Calculated properties

GeSO3 (space group P21/m) by PBEsol → volume 15.1 Å³/atom